Calculated properties

Crystal; Space group; Case; Functional; Remark; Electron affinity [eV]
monoclinic ordered In0.875Ga0.125Se; #8; freestanding sheet, 2-layer stack; HSE06+D3(BJ); doubtful; 4.18